Within HSE06, Os_C in diamond (C) (charge -1, spin 1/2, about C3v symmetry, nucleus: Os with 12 C at 1.82 to 2.59 Å, part of the defect and with the most spin) (remark: transition-metal guests' couplings missed their lab check; the orbital term is left out, and may be large; the isotropic part lacks core polarization; in a test radical the isotropic part was over 25% off the all-electron value) is found to have an axial ¹⁸⁹Os hyperfine coupling b (A∥ = a + 2b) of 168 MHz.
Os_In in bixbyite In2O3 (space group Ia-3, cubic) (charge +3, spin 1, on the In site with 6 O at a mean 2.19 Å, about C2 symmetry, nucleus: Os with 6 O at 1.85 to 2.08 Å, part of the defect and with the most spin) was studied in HSE06 (remark: transition-metal guests' couplings missed their lab check; the orbital term is left out, and may be large; the isotropic part lacks core polarization; in a test radical the isotropic part was over 25% off the all-electron value), where its axial ¹⁸⁹Os hyperfine coupling b (A∥ = a + 2b) equals 27.0 MHz.
Os on Al's site in wurtzite AlN (space group P63mc) (charge -1, spin 1, about C3v symmetry, nucleus: Os with 4 N at 2.11 to 2.17 Å, part of the defect and with the most spin) was studied in r²SCAN on HSE06 geometries (remark: transition-metal guests' couplings missed their lab check; the orbital term is left out, and may be large; the isotropic part lacks core polarization; in a test radical the isotropic part was over 25% off the all-electron value), where its axial ¹⁸⁹Os hyperfine coupling b (A∥ = a + 2b) equals -73.0 MHz.
Within PBEsol on HSE06 geometries, Os_Ga in GaInO4Zn (space group P2/m, monoclinic) (Ga and Zn ordered in rows, charge 0, spin 3/2, about Cs symmetry, nucleus: Os with 5 O at 1.95 to 2.22 Å, part of the defect and with the most spin) (remark: transition-metal guests' couplings missed their lab check; the orbital term is left out, and may be large; the isotropic part lacks core polarization) is found to have an axial ¹⁸⁹Os hyperfine coupling b (A∥ = a + 2b) of -28.3 MHz.